vdW-DF-cx predicts that the (110) surface of Y3NbRu4 [P4/mmm] (11.6 Å film) (remark: doubtful: it includes the strain energy of another functional's geometry) has a surface energy per unit area of 2.0 J/m2.
BEEF-vdW gives the (10-10) surface of La2YO3 [P-3m1] (12.1 Å film) (remark: doubtful: it includes the strain energy of another functional's geometry) a surface energy per unit area of 1.1 J/m2.
HSE12s predicts that the AmRbO2F2(11-20) surface [R-3m] (4.2-Å-thick slab) (remark: doubtful: it includes the strain energy of another functional's geometry) has a surface energy per unit area of 0.2 J/m2.
GGA-PBEsol gives the Sc2YN3(1 0 0) surface [Pmmn] (4.9-Å-thick slab) a surface energy per unit area of 3.0 J/m2.
PET-OMat-S (machine-learned potential) predicts that the Mo2VTiN4(11-20) surface [P-6m2] (5.6-Å-thick slab) has a surface energy per unit area of 2.2 J/m2.
PET-OMat-S (machine-learned potential) gives the InLa8Mg2(1 1 0) surface [C2/m] (10.4-Å-thick slab) a surface energy per unit area of 0.7 J/m2.
HSE06 predicts that the Al3Co2Ti(1 1 0) surface [P4/mmm] (6.0-Å-thick slab) (remark: doubtful: it includes the strain energy of another functional's geometry) has a surface energy per unit area of 2.3 J/m2.
GGA-PBEsol gives the MnMoV2(1 1 0) surface [Fm-3m] (10.4-Å-thick slab) a surface energy per unit area of 3.2 J/m2.
PET-OMat-S (machine-learned potential) predicts that the K6AsBi(11-20) surface [P-6m2] (8.9-Å-thick slab) has a surface energy per unit area of 0.2 J/m2.
r²SCAN predicts that the GaLaSrO4(1 0 0) surface [I4mm] (7.7-Å-thick slab) has a surface energy per unit area of 1.2 J/m2.
MACE-MPA-0 (machine-learned potential) gives the SnCuScS3(1 1 0) surface [Cmc21] (7.2-Å-thick slab) a surface energy per unit area of 0.3 J/m2.
r²SCAN gives the Au2BaSiSe4(0 0 1) surface [I222] (4.1-Å-thick slab) a surface energy per unit area of 0.3 J/m2.
EAM (force field) gives the Ag3W5(1 0 0) surface [Immm] (6.7-Å-thick slab) (remark: doubtful: the cells may differ in a second way, such as a distortion that only some of them made, so their differences needn't come from the stated change) a surface energy per unit area of 1.8 J/m2.
HSE06 gives the 211 MAX phase AlTa2C(10-10) surface (10.6-Å-thick slab) (remark: doubtful: it includes the strain energy of another functional's geometry) a surface energy per unit area of 3.3 J/m2.
GGA-PBEsol predicts that the NbSc2Si2(1 0 0) surface [P4/mbm] (13.7-Å-thick slab) has a surface energy per unit area of 2.3 J/m2.
HSE06 gives the Y3GeTe2(11-20) surface [P-3m1] (8.5-Å-thick slab) (remark: doubtful: it includes the strain energy of another functional's geometry) a surface energy per unit area of 1.0 J/m2.
GGA-PBEsol predicts that the AlIn2PAs2(1 0 0) surface [I-4m2] (8.3-Å-thick slab) has a surface energy per unit area of 0.7 J/m2.
LDA predicts that the (0001) surface of CrAl3 [P63/mmc] (4.5 Å film) (remark: doubtful) has a surface energy per unit area of 1.2 J/m2.
LDA predicts that the Cu2Pt3W(1 0 1) surface [P4/mmm] (10.7-Å-thick slab) (remark: doubtful: it includes the strain energy of another functional's geometry) has a surface energy per unit area of 2.9 J/m2.
HISS+SOC gives the Pt2YCa(1 1 0) surface [P4/mmm] (9.8-Å-thick slab) (remark: doubtful: it includes the strain energy of another functional's geometry) a surface energy per unit area of 1.0 J/m2.
GGA-PBEsol gives the Ga2Ni5Si(1 0 0) surface [I4/mmm] (5.4-Å-thick slab) a surface energy per unit area of 1.9 J/m2.
HSE06 gives the Ag3Te2(0 0 1) surface [P-421m] (20.5-Å-thick slab) (remark: doubtful: it includes the strain energy of another functional's geometry) a surface energy per unit area of 0.2 J/m2.
LDA gives the Cs3F2Cl(11-20) surface [P-3m1] (11.0-Å-thick slab) (remark: doubtful: it includes the strain energy of another functional's geometry) a surface energy per unit area of 0.3 J/m2.
BEEF-vdW gives the Bi3SbTe2(0 1 0) surface [C2/c] (20.9-Å-thick slab) (remark: doubtful: it includes the strain energy of another functional's geometry) a surface energy per unit area of 0.2 J/m2.